Relaxed structures from a DFT study of interstitial C near the interface of nitrided SiO2 on the polar faces of 4H-SiC

They can include metastable forms and reference structures, such as a clean host or a free molecule. Learned potentials proposed many of the starting structures, and made any amorphous part.

A periodic cell (C84H3N13O62Si122, charge -1, net moment 1 μB), relaxed in r2SCAN:
284
Lattice="11.0972 0 0 -0.4268 11.089 0 -0.4669 -0.38 26.8402" pbc="T T T"
C 7.99 0.708 0.543
C 2.032 2.065 0.714
C 3.29 7.291 0.698
C 0.21 7.951 0.689
C 10.135 2.944 0.799
C 6.345 6.516 0.755
N 5.01 1.38 0.925
C 1.22 5.061 0.865
N 8.38 8.787 0.887
N 5.411 9.568 0.866
N 2.454 10.252 0.942
N 10.548 10.973 0.898
N 7.1 3.611 0.974
N 4.199 4.287 0.973
N 9.255 5.825 1.006
Si 9.734 1.139 1.311
Si 5.033 7.854 1.282
Si 1.997 8.553 1.337
Si 10.051 9.291 1.303
Si 7.109 10.01 1.256
Si 1.582 0.328 1.363
Si 6.686 1.905 1.356
Si 3.763 2.591 1.366
Si 0.769 3.336 1.43
Si 8.782 4.138 1.437
Si 5.848 4.779 1.442
Si 2.949 5.516 1.431
Si 8.054 7.077 1.407
Si 4.144 10.76 1.364
Si -0.153 6.251 1.47
C 1.583 0.381 3.249
C 9.69 1.136 3.213
C 6.716 1.858 3.243
C 5 7.771 3.196
C 1.997 8.497 3.23
C 10.132 9.24 3.213
C 7.137 10.03 3.183
C 4.148 10.734 3.247
C 3.718 2.592 3.259
C 0.752 3.335 3.295
C 8.839 4.088 3.301
C 5.862 4.828 3.305
C 2.888 5.563 3.295
C -0.113 6.286 3.318
C 7.988 7.055 3.279
Si 6.284 0.14 3.878
Si 3.293 0.87 3.894
Si 0.307 1.606 3.892
Si 8.415 2.354 3.895
Si 5.43 3.089 3.904
Si 2.459 3.829 3.92
Si 10.554 4.561 3.931
Si 7.565 5.326 3.929
Si 4.588 6.061 3.91
Si 1.597 6.785 3.913
Si 9.698 7.537 3.912
Si 6.707 8.296 3.86
Si 3.717 9.005 3.863
Si 0.729 9.741 3.879
Si 8.845 10.49 3.851
C 6.285 0.135 5.772
C 3.298 0.872 5.784
C 0.309 1.609 5.781
C 8.421 2.35 5.784
C 5.435 3.09 5.789
C 2.453 3.832 5.801
C 10.558 4.566 5.808
C 7.569 5.318 5.807
C 4.584 6.058 5.795
C 1.594 6.787 5.799
C 9.7 7.532 5.795
C 6.706 8.278 5.763
C 3.72 9 5.764
C 0.736 9.739 5.773
C 8.847 10.483 5.755
Si 1.591 0.375 6.409
Si 9.7 1.115 6.407
Si 6.715 1.858 6.412
Si 3.73 2.597 6.422
Si 0.743 3.334 6.426
Si 8.846 4.078 6.424
Si 5.86 4.82 6.424
Si 2.878 5.558 6.429
Si -0.116 6.297 6.428
Si 7.99 7.045 6.421
Si 5.004 7.78 6.413
Si 2.016 8.511 6.419
Si 10.127 9.256 6.412
Si 7.138 9.995 6.401
Si 4.15 10.725 6.404
C 1.596 0.374 8.288
C 9.704 1.113 8.286
C 6.715 1.86 8.29
C 3.732 2.599 8.299
C 0.745 3.336 8.303
C 8.847 4.079 8.297
C 5.86 4.817 8.303
C 2.877 5.555 8.307
C -0.117 6.296 8.304
C 7.994 7.04 8.307
C 5.005 7.772 8.296
C 2.015 8.508 8.306
C 10.131 9.256 8.297
C 7.138 9.989 8.286
C 4.15 10.721 8.29
Si -0.106 -0.11 8.935
Si 7.993 0.626 8.923
Si 5.007 1.358 8.925
Si 2.028 2.094 8.933
Si 10.126 2.843 8.922
Si 7.142 3.587 8.938
Si 1.167 5.072 8.946
Si 9.28 5.8 8.95
Si 6.285 6.542 8.941
Si 3.298 7.279 8.947
Si 8.424 8.769 8.936
Si 5.431 9.491 8.933
Si 2.442 10.23 8.943
Si 4.157 4.325 8.951
Si 0.304 8.016 8.954
C -0.098 -0.106 10.822
C 7.99 0.625 10.801
C 5.006 1.35 10.802
C 2.036 2.088 10.808
C 10.127 2.841 10.79
C 7.149 3.589 10.821
C 4.165 4.329 10.847
C 1.169 5.075 10.824
C 9.28 5.797 10.843
C 6.29 6.541 10.832
C 3.295 7.273 10.837
C 8.427 8.776 10.823
C 5.425 9.477 10.824
C 2.439 10.218 10.838
C 0.292 8.009 10.85
Si 9.706 1.122 11.427
Si 6.707 1.861 11.425
Si 3.735 2.592 11.446
Si 0.746 3.332 11.405
Si 8.005 7.046 11.443
Si 7.127 9.994 11.44
Si 4.15 10.716 11.444
Si 1.606 0.376 11.49
Si 8.871 4.063 11.471
Si 5.883 4.817 11.477
Si 2.867 5.551 11.488
Si -0.118 6.272 11.531
Si 4.999 7.749 11.479
Si 1.997 8.486 11.476
Si 10.133 9.276 11.47
C 0.766 3.299 13.205
C 9.697 1.119 13.282
C 6.697 1.863 13.284
C 3.766 2.587 13.315
C 8.013 7.063 13.305
C 7.105 9.996 13.32
C 4.141 10.697 13.329
C 1.625 0.357 13.416
C 8.879 4.044 13.359
C 5.921 4.832 13.39
C 2.873 5.545 13.386
C 4.989 7.726 13.393
C 1.984 8.459 13.357
C 10.125 9.315 13.372
C -0.137 6.262 13.457
Si 6.25 0.148 13.929
Si 0.327 1.63 13.934
Si 8.413 2.338 13.908
Si 2.422 3.782 13.915
Si 7.675 5.336 13.936
Si 3.694 8.97 13.913
Si 8.792 10.537 13.928
Si 3.337 0.88 13.968
Si 5.461 3.113 13.971
Si 4.578 5.98 14.035
Si 9.698 7.598 13.96
Si 6.707 8.265 13.957
Si 0.749 9.726 14.038
Si 10.64 4.387 14.125
Si 1.565 6.713 14.085
H 6.705 8.267 15.438
O 8.275 2.177 15.537
O 3.514 8.908 15.539
O 3.617 0.965 15.595
O 7.961 5.521 15.554
O 8.502 10.715 15.558
N 6.261 0.384 15.678
C 0.145 2.018 15.681
N 5.369 3.101 15.738
O 4.572 5.703 15.679
N 9.518 7.868 15.674
N 0.788 9.455 15.787
C -0.216 3.269 15.867
N 1.609 6.801 15.875
Si 7.888 0.736 16.173
Si 5.027 1.458 16.267
Si 2.153 8.44 16.292
Si 8.903 6.477 16.466
Si 4.997 4.5 16.707
Si -0.581 8.878 16.681
H 10.543 3.7 16.793
O 10.226 5.657 16.946
Si 0.58 6.352 17.218
O 6.099 5.189 17.706
O 8.029 7.007 17.694
O 0.107 7.834 17.738
O 7.877 0.853 17.758
O 3.91 3.945 17.821
O 2.655 8.428 17.82
O 9.81 9.81 17.802
O 4.854 1.51 17.887
Si 6.777 6.412 18.51
O 1.16 5.731 18.626
Si 3.965 2.597 18.727
O 5.767 7.657 18.764
O 0.156 0.793 18.971
O 2.474 2.035 18.976
O 1.932 10.455 19.237
Si 9.97 10.528 19.233
Si 7.576 0.372 19.254
Si 2.408 8.912 19.328
O 5.953 10.36 19.317
Si 1.662 0.797 19.564
Si 5.432 8.88 19.773
O 8.493 10.766 19.776
O 7.436 5.865 19.881
Si 0.668 6.431 20.034
O 7.403 1.727 20.122
O 10.127 6.261 20.118
O 1.399 7.896 20.108
O 3.848 8.916 20.063
O 4.61 2.79 20.197
O -0.416 9.847 20.573
Si 8.784 5.548 20.713
O 8.896 3.915 20.817
O 1.484 0.846 21.195
O 6.156 8.493 21.162
Si 7.901 2.724 21.305
O 1.181 5.694 21.392
Si 5.112 2.618 21.715
Si 0.206 10.691 21.831
O 6.528 3.397 21.87
O 5.433 1.083 22.159
O 8.544 6.131 22.196
O 7.594 10.439 22.168
O 8.633 1.865 22.478
Si 6.593 9.229 22.513
O 3.975 3.13 22.735
O 10.525 0.102 22.77
O 1.228 9.897 22.818
Si 8.964 0.361 22.989
Si 1.288 5.802 22.992
O 5.322 9.835 23.301
O 2.347 6.933 23.449
O 7.332 8.165 23.435
Si 5.271 0.262 23.544
O 1.824 4.387 23.534
Si 7.718 6.611 23.474
O 6.385 5.71 23.66
O -0.103 6.144 23.731
O 3.705 0.235 23.861
Si 3.176 3.671 24.02
Si 2.026 10.363 24.156
O 8.612 0.044 24.559
O 4.589 7.325 24.704
O 6.125 0.908 24.787
O 4.189 4.688 24.77
Si 5.291 5.864 24.828
O 8.627 6.532 24.791
Si 2.992 7.534 24.794
O 2.577 9.07 24.933
O 1.503 0.138 25.131
O 2.641 2.544 25.054
Si 10.119 6.061 25.09
O -0.055 2.168 25.208
O 8.267 2.39 25.351
Si 7.594 0.888 25.511
O 9.986 4.479 25.459
Si 1.423 1.661 25.679
Si 9.736 2.922 25.823
O 2.521 6.71 26.121
O -0.299 7.155 26.116
O 6.128 5.855 26.205
H 0.797 4.688 26.615

A periodic cell (C84H3N13O62Si122), relaxed in r2SCAN:
284
Lattice="11.0972 0 0 -0.4268 11.089 0 -0.4669 -0.38 26.8402" pbc="T T T"
C 7.99 0.705 0.546
C 2.031 2.062 0.716
C 3.29 7.29 0.699
C 0.211 7.95 0.691
C 10.134 2.942 0.8
C 6.345 6.516 0.758
N 5.009 1.379 0.927
C 1.219 5.06 0.867
N 8.379 8.787 0.89
N 5.41 9.567 0.869
N 2.454 10.251 0.945
N 10.548 10.972 0.901
N 7.099 3.609 0.976
N 4.198 4.286 0.976
N 9.254 5.825 1.009
Si 9.733 1.137 1.31
Si 5.032 7.854 1.282
Si 1.998 8.552 1.336
Si 10.05 9.291 1.3
Si 7.108 10.009 1.255
Si 1.581 0.326 1.363
Si 6.685 1.904 1.355
Si 3.762 2.59 1.365
Si 0.768 3.334 1.429
Si 8.781 4.137 1.435
Si 5.846 4.778 1.44
Si 2.949 5.516 1.429
Si 8.053 7.077 1.407
Si 4.143 10.759 1.364
Si -0.154 6.251 1.469
C 9.689 1.135 3.216
C 6.715 1.857 3.246
C 4.999 7.772 3.199
C 1.997 8.498 3.233
C 10.13 9.24 3.215
C 7.135 10.03 3.186
C 1.583 0.379 3.253
C 3.717 2.592 3.262
C 0.751 3.334 3.296
C 8.837 4.088 3.302
C 5.861 4.828 3.306
C 2.887 5.563 3.297
C -0.114 6.287 3.32
C 7.985 7.057 3.282
C 4.147 10.734 3.251
Si 8.843 10.489 3.848
Si 6.282 0.14 3.878
Si 3.292 0.87 3.894
Si 0.305 1.605 3.888
Si 8.413 2.353 3.892
Si 5.431 3.089 3.902
Si 2.458 3.829 3.917
Si 10.553 4.561 3.926
Si 7.562 5.328 3.925
Si 4.588 6.063 3.907
Si 1.596 6.786 3.91
Si 9.696 7.538 3.908
Si 6.705 8.298 3.86
Si 3.716 9.005 3.863
Si 0.727 9.74 3.876
C 6.283 0.136 5.779
C 3.296 0.872 5.789
C 0.307 1.607 5.782
C 8.419 2.35 5.786
C 5.436 3.091 5.792
C 2.453 3.833 5.801
C 10.555 4.568 5.806
C 7.564 5.322 5.806
C 4.584 6.061 5.795
C 1.593 6.789 5.8
C 9.696 7.536 5.795
C 6.701 8.282 5.77
C 3.718 9.002 5.771
C 0.734 9.737 5.776
C 8.843 10.482 5.756
Si 1.589 0.372 6.402
Si 9.697 1.112 6.398
Si 6.714 1.857 6.414
Si 3.731 2.598 6.416
Si 0.742 3.334 6.414
Si 8.841 4.082 6.412
Si 5.857 4.822 6.42
Si 2.88 5.561 6.419
Si -0.12 6.302 6.415
Si 7.985 7.049 6.416
Si 5.001 7.783 6.415
Si 2.015 8.512 6.418
Si 10.124 9.258 6.409
Si 7.136 9.999 6.404
Si 4.149 10.727 6.407
C 1.593 0.368 8.287
C 9.7 1.109 8.281
C 6.715 1.859 8.303
C 3.736 2.6 8.298
C 0.743 3.337 8.297
C 8.837 4.085 8.288
C 5.853 4.82 8.308
C 2.88 5.559 8.302
C -0.123 6.306 8.295
C 7.987 7.045 8.309
C 5 7.775 8.308
C 2.015 8.509 8.315
C 10.126 9.261 8.302
C 7.136 9.995 8.3
C 4.149 10.723 8.303
Si -0.109 -0.105 8.934
Si 7.998 0.63 8.936
Si 5.006 1.361 8.933
Si 2.034 2.086 8.907
Si 10.109 2.841 8.888
Si 7.134 3.59 8.931
Si 4.151 4.326 8.95
Si 1.168 5.087 8.91
Si 9.272 5.807 8.931
Si 6.279 6.545 8.942
Si 0.3 8.024 8.945
Si 8.42 8.772 8.937
Si 5.43 9.493 8.942
Si 2.441 10.231 8.946
Si 3.295 7.276 8.955
C 10.105 2.843 10.749
C -0.1 -0.097 10.838
C 8.004 0.635 10.838
C 5.005 1.355 10.823
C 2.042 2.077 10.78
C 7.136 3.594 10.821
C 1.167 5.099 10.783
C 9.273 5.806 10.831
C 6.282 6.543 10.838
C 0.289 8.025 10.85
C 8.424 8.78 10.832
C 5.428 9.48 10.842
C 4.153 4.325 10.858
C 3.288 7.264 10.863
C 2.44 10.22 10.853
Si 0.74 3.341 11.25
Si 6.708 1.869 11.439
Si 8.853 4.07 11.429
Si 7.994 7.052 11.439
Si 1.607 0.377 11.487
Si 9.727 1.145 11.451
Si 3.726 2.59 11.456
Si 5.869 4.821 11.479
Si 2.854 5.537 11.504
Si -0.122 6.294 11.48
Si 4.995 7.749 11.492
Si 1.995 8.489 11.484
Si 10.126 9.284 11.475
Si 7.131 9.999 11.457
Si 4.154 10.717 11.457
C 0.722 3.343 13.013
C 6.699 1.877 13.307
C 3.728 2.585 13.344
C 8.859 4.066 13.33
C 7.999 7.069 13.306
C 7.12 10.01 13.344
C 4.152 10.695 13.346
C 1.627 0.372 13.447
C 9.752 1.17 13.367
C 5.902 4.833 13.398
C 2.836 5.495 13.444
C -0.142 6.297 13.418
C 4.978 7.719 13.413
C 1.978 8.466 13.369
C 10.12 9.323 13.386
Si 6.262 0.154 13.948
Si 0.422 1.748 13.921
Si 8.412 2.363 13.926
Si 2.308 3.698 13.927
Si 10.613 4.488 13.894
Si 7.648 5.347 13.93
Si 3.692 8.971 13.931
Si 3.355 0.869 13.997
Si 5.439 3.12 13.989
Si 9.674 7.607 13.961
Si 6.701 8.269 13.975
Si 8.81 10.553 13.957
Si 4.557 5.966 14.062
Si 1.563 6.721 14.092
Si 0.738 9.726 14.06
C 1.217 2.917 15.385
C 0.003 3.555 15.487
O 7.976 5.474 15.543
H 6.711 8.262 15.456
O 3.659 0.932 15.617
O 8.356 2.191 15.567
O 3.498 8.911 15.554
O 8.553 10.742 15.591
N 6.299 0.4 15.694
O 4.559 5.687 15.703
N 9.522 7.809 15.677
N 5.369 3.1 15.751
N 0.763 9.441 15.81
N 1.602 6.789 15.875
H 10.313 3.113 16.092
Si 7.912 0.748 16.201
Si 5.051 1.456 16.294
Si 2.141 8.428 16.306
Si 8.945 6.392 16.466
Si 5.01 4.495 16.736
Si -0.599 8.82 16.701
O 10.277 5.532 16.886
Si 0.591 6.294 17.226
O 6.125 5.176 17.714
O 8.109 6.914 17.718
O 0.067 7.757 17.745
O 7.909 0.874 17.779
O 3.918 3.938 17.837
O 2.625 8.405 17.831
O 9.786 9.751 17.815
O 4.888 1.515 17.91
Si 6.821 6.386 18.528
O 1.176 5.697 18.636
O 5.843 7.663 18.734
Si 3.981 2.593 18.751
O 0.213 0.726 18.889
O 2.496 2.01 18.974
Si 9.989 10.498 19.232
Si 7.598 0.38 19.278
O 1.992 10.435 19.286
O 5.99 10.352 19.314
Si 2.436 8.882 19.352
Si 1.689 0.769 19.564
Si 5.48 8.863 19.764
O 8.531 10.798 19.788
O 7.444 5.844 19.911
Si 0.681 6.403 20.047
O 3.893 8.86 20.041
O 7.408 1.731 20.14
O 10.139 6.238 20.122
O 1.414 7.869 20.113
O 4.619 2.8 20.215
O -0.394 9.828 20.567
Si 8.799 5.535 20.739
O 8.912 3.905 20.843
O 1.45 0.853 21.181
O 6.195 8.476 21.153
Si 7.91 2.72 21.333
O 1.191 5.67 21.403
Si 5.12 2.619 21.737
Si 0.209 10.681 21.834
O 6.538 3.394 21.894
O 5.437 1.08 22.16
O 8.562 6.134 22.213
O 7.591 10.438 22.166
O 8.645 1.854 22.495
Si 6.6 9.22 22.512
O 3.978 3.127 22.749
O 10.524 0.072 22.771
O 1.247 9.901 22.808
Si 8.967 0.346 23
Si 1.294 5.791 23.006
O 5.314 9.821 23.278
O 7.338 8.167 23.444
Si 5.275 0.25 23.542
Si 7.725 6.612 23.487
O 2.352 6.927 23.451
O 1.827 4.379 23.555
O 6.391 5.71 23.664
O -0.1 6.139 23.736
O 3.711 0.232 23.865
Si 3.183 3.666 24.037
Si 2.031 10.36 24.158
O 8.618 0.026 24.568
O 4.593 7.323 24.708
O 6.132 0.886 24.785
O 4.197 4.684 24.781
Si 5.297 5.864 24.832
O 8.631 6.535 24.805
Si 2.995 7.53 24.796
O 2.577 9.065 24.935
O 1.503 0.133 25.129
O 2.649 2.536 25.067
Si 10.122 6.057 25.096
O -0.053 2.164 25.209
O 8.268 2.378 25.352
Si 7.598 0.877 25.513
O 9.984 4.474 25.462
Si 1.425 1.656 25.68
Si 9.736 2.917 25.822
O 2.524 6.707 26.123
O -0.292 7.151 26.121
O 6.135 5.857 26.209
H 0.797 4.686 26.616

A periodic cell (C84H3N13O62Si122), relaxed in r2SCAN:
284
Lattice="11.0972 0 0 -0.4268 11.089 0 -0.4669 -0.38 26.8402" pbc="T T T"
C 7.986 0.704 0.547
C 2.025 2.062 0.716
C 3.284 7.291 0.696
C 0.206 7.95 0.688
C 10.128 2.942 0.799
C 6.34 6.518 0.757
N 5.003 1.381 0.926
C 1.213 5.061 0.867
N 8.373 8.789 0.89
N 5.404 9.569 0.869
N 2.447 10.253 0.944
N 10.542 10.973 0.901
N 7.093 3.611 0.974
N 4.191 4.287 0.976
N 9.248 5.826 1.009
Si 9.727 1.138 1.311
Si 5.026 7.856 1.281
Si 1.992 8.554 1.334
Si 10.044 9.291 1.298
Si 7.102 10.01 1.256
Si 1.575 0.328 1.363
Si 6.679 1.905 1.352
Si 3.755 2.591 1.365
Si 0.762 3.335 1.428
Si 8.775 4.138 1.433
Si 5.84 4.78 1.438
Si 2.942 5.518 1.429
Si 8.047 7.078 1.406
Si 4.137 10.761 1.363
Si -0.16 6.252 1.468
C 9.681 1.137 3.216
C 6.707 1.86 3.245
C 4.991 7.776 3.199
C 1.989 8.5 3.232
C 10.123 9.242 3.214
C 7.127 10.032 3.187
C 1.575 0.382 3.253
C 3.709 2.595 3.261
C 0.743 3.337 3.296
C 8.829 4.091 3.301
C 5.853 4.831 3.305
C 2.879 5.567 3.297
C -0.122 6.29 3.32
C 7.978 7.059 3.281
C 4.139 10.737 3.251
Si 8.835 10.491 3.848
Si 6.273 0.143 3.878
Si 3.284 0.873 3.894
Si 0.297 1.608 3.889
Si 8.405 2.356 3.891
Si 5.422 3.092 3.9
Si 2.45 3.832 3.916
Si 10.545 4.564 3.926
Si 7.555 5.33 3.924
Si 4.58 6.066 3.907
Si 1.588 6.79 3.911
Si 9.688 7.541 3.908
Si 6.697 8.3 3.859
Si 3.707 9.009 3.864
Si 0.719 9.743 3.876
C 6.272 0.14 5.78
C 3.286 0.877 5.789
C 0.297 1.612 5.782
C 8.409 2.354 5.786
C 5.425 3.096 5.79
C 2.443 3.838 5.801
C 10.546 4.572 5.807
C 7.556 5.326 5.806
C 4.575 6.066 5.795
C 1.584 6.795 5.802
C 9.687 7.539 5.796
C 6.692 8.285 5.768
C 3.707 9.007 5.772
C 0.724 9.743 5.776
C 8.833 10.485 5.757
Si 1.578 0.377 6.404
Si 9.687 1.116 6.398
Si 6.701 1.863 6.412
Si 3.72 2.603 6.416
Si 0.732 3.339 6.415
Si 8.832 4.085 6.412
Si 5.848 4.827 6.419
Si 2.87 5.567 6.42
Si -0.129 6.306 6.417
Si 7.976 7.053 6.416
Si 4.991 7.788 6.414
Si 2.004 8.519 6.421
Si 10.114 9.262 6.411
Si 7.125 10.001 6.401
Si 4.136 10.732 6.41
C 1.58 0.376 8.289
C 9.687 1.113 8.282
C 6.698 1.866 8.299
C 3.722 2.608 8.298
C 0.733 3.342 8.298
C 8.828 4.09 8.288
C 5.844 4.827 8.306
C 2.869 5.567 8.304
C -0.133 6.309 8.298
C 7.978 7.05 8.31
C 4.989 7.783 8.305
C 2.001 8.52 8.32
C 10.116 9.264 8.306
C 7.122 9.997 8.295
C 4.133 10.732 8.309
Si -0.12 -0.102 8.936
Si 7.977 0.633 8.924
Si 4.99 1.371 8.936
Si 2.023 2.092 8.911
Si 10.101 2.845 8.887
Si 7.124 3.596 8.929
Si 4.141 4.333 8.948
Si 1.158 5.089 8.914
Si 9.264 5.811 8.934
Si 6.268 6.552 8.94
Si 8.408 8.777 8.937
Si 5.415 9.501 8.941
Si 3.284 7.289 8.952
Si 0.288 8.026 8.953
Si 2.423 10.244 8.956
C 10.096 2.844 10.75
C -0.115 -0.094 10.84
C 7.973 0.636 10.815
C 4.985 1.371 10.829
C 2.031 2.085 10.786
C 7.128 3.599 10.819
C 1.16 5.098 10.79
C 9.266 5.807 10.835
C 6.271 6.553 10.837
C 8.41 8.786 10.832
C 5.407 9.493 10.842
C 4.146 4.337 10.853
C 3.277 7.287 10.854
C 0.276 8.021 10.863
C 2.414 10.24 10.872
Si 0.728 3.339 11.263
Si 9.688 1.137 11.419
Si 6.691 1.876 11.434
Si 8.847 4.07 11.428
Si 7.985 7.055 11.439
Si 1.579 0.402 11.517
Si 3.71 2.609 11.468
Si 5.863 4.829 11.476
Si 2.855 5.562 11.484
Si -0.128 6.283 11.498
Si 4.984 7.763 11.491
Si 1.98 8.504 11.49
Si 10.114 9.284 11.479
Si 7.111 10.004 11.451
Si 4.133 10.734 11.464
C 0.772 3.331 13.032
C 9.679 1.148 13.296
C 6.679 1.884 13.303
C 8.868 4.05 13.329
C 7.996 7.067 13.304
C 7.099 10.011 13.339
C 3.72 2.624 13.37
C 5.906 4.842 13.391
C 2.861 5.551 13.395
C 4.973 7.742 13.414
C 1.964 8.492 13.374
C 10.108 9.317 13.39
C 4.126 10.724 13.352
C 1.573 0.421 13.53
C -0.136 6.262 13.453
Si 6.248 0.164 13.949
Si 0.254 1.757 13.921
Si 8.389 2.356 13.914
Si 2.359 3.82 13.943
Si 10.632 4.413 13.91
Si 7.655 5.34 13.922
Si 3.68 8.994 13.932
Si 8.787 10.544 13.94
Si 3.33 0.906 14.019
Si 5.439 3.134 13.992
Si 9.672 7.592 13.966
Si 6.696 8.273 13.974
Si 4.569 5.99 14.052
Si 1.575 6.739 14.083
Si 0.714 9.739 14.087
C 0.296 3.21 15.26
O 7.971 5.45 15.534
H 6.712 8.266 15.455
O 3.667 0.952 15.639
O 8.374 2.195 15.552
C 1.617 3.394 15.621
O 3.49 8.954 15.556
O 8.563 10.745 15.577
N 6.311 0.408 15.693
O 4.567 5.692 15.691
N 9.508 7.778 15.677
N 5.383 3.109 15.754
N 0.74 9.428 15.832
N 1.651 6.804 15.856
H 2.095 2.55 16.115
Si 7.932 0.758 16.193
Si 5.077 1.469 16.302
Si 2.142 8.44 16.302
Si 9.004 6.316 16.436
Si 5.016 4.505 16.733
O 10.372 5.439 16.699
Si -0.608 8.759 16.714
Si 0.645 6.22 17.172
O 6.14 5.183 17.701
O 0.057 7.658 17.718
O 7.93 0.872 17.773
O 8.245 6.766 17.761
O 2.61 8.429 17.827
O 9.77 9.666 17.846
O 4.927 1.523 17.919
O 3.947 3.941 17.854
Si 6.89 6.35 18.524
O 1.182 5.644 18.614
O 5.978 7.681 18.688
O 0.305 0.635 18.821
Si 4.017 2.595 18.765
O 2.537 1.985 18.973
Si 10.025 10.465 19.224
Si 7.636 0.39 19.279
O 6.044 10.343 19.327
Si 2.486 8.851 19.366
O 2.098 10.42 19.393
Si 1.739 0.738 19.574
Si 5.554 8.837 19.742
O 9.02 -0.232 19.793
O 7.443 5.806 19.936
Si 0.695 6.373 20.02
O 3.965 8.768 20
O 7.421 1.737 20.142
O 10.152 6.216 20.114
O 1.444 7.834 20.093
O 4.642 2.81 20.23
O -0.369 9.803 20.567
Si 8.815 5.521 20.75
O 8.939 3.893 20.868
O 6.246 8.446 21.143
O 1.42 0.866 21.173
Si 7.932 2.71 21.346
O 1.198 5.653 21.39
Si 5.141 2.617 21.751
Si 0.217 10.671 21.831
O 6.562 3.383 21.917
O 5.447 1.071 22.156
O 8.577 6.139 22.216
O 7.603 10.427 22.162
O 8.666 1.836 22.501
Si 6.614 9.205 22.504
O 10.534 0.038 22.781
O 3.997 3.118 22.761
O 1.271 9.904 22.796
Si 8.979 0.327 23.004
Si 1.299 5.782 22.993
O 5.314 9.806 23.248
O 2.351 6.923 23.443
Si 5.285 0.234 23.532
O 1.839 4.373 23.546
Si 7.733 6.609 23.489
O 7.344 8.164 23.456
O 6.397 5.708 23.663
O -0.093 6.125 23.732
O 3.724 0.225 23.868
Si 3.19 3.663 24.04
Si 2.041 10.358 24.156
O 8.627 0.011 24.572
O 4.591 7.32 24.699
O 6.142 0.864 24.777
O 4.202 4.683 24.785
Si 5.3 5.864 24.829
O 8.638 6.529 24.807
Si 2.993 7.524 24.79
O 2.575 9.06 24.933
O 1.509 0.132 25.123
O 2.65 2.535 25.07
Si 10.129 6.05 25.092
O -0.054 2.157 25.208
O 8.269 2.368 25.348
Si 7.603 0.865 25.512
O 9.985 4.468 25.461
Si 1.425 1.653 25.679
Si 9.734 2.911 25.82
O 2.524 6.703 26.119
O -0.29 7.146 26.118
O 6.136 5.865 26.208
H 0.791 4.687 26.617
